O4 Pa1 Sr2 (space group Pbam, No. 55) was studied in HSE06, where its computed least direct gap equals 1.20 eV.